LiZnAl4Sb5 (space group I-4) by HSE06 → calculated minimum direct band gap 2.01 eV
RbCrS2 (space group R-3m) by r²SCAN → D_calc 3.87 g/cm³, E_hull (compound itself excluded from the hull) -23 meV per atom, atomization energy per atom 3.75 eV/atom